r2SCAN molecular dynamics gives a recoiling N atom in GaN (P63mc) (wurtzite structure, bonded to 4 Ga, 192-atom cell at 0 K, kicked along [0.19 0.81 -1 0.17], 14° from pointing at a bonded neighbour, on a line that passes 0.5 Å from the Ga atom 1.9 Å ahead, one trajectory after a recoil of 20.6 eV) a time of the highest potential energy of 99.4 fs, a distance of the struck atom from its site (at the highest potential energy) of 3.20 Å, a closest Ga-Ga approach in the cell of 2.31 Å, a closest Ga-N approach in the cell of 1.22 Å and a closest N-N approach in the cell of 1.31 Å.